Simulation summary

With DFT-r2SCAN, we obtain for CuFe₃Na₂O₈ [Pm, No. 6] an energy of formation of -1.4 eV/atom.
With r2SCAN+D4, we obtain for AgF₁₀LiTe₂ [P1̄, No. 2] an energy of formation of -2.3 eV/atom.
With DFT-r2SCAN, we obtain for VWP2 [P63/mmc] an energy of formation of -0.7 eV/atom.
Calculations on As₂Cu₂Sr [I4/mmm, No. 139] with DFT-r2SCAN yield an energy of formation of -0.6 eV/atom.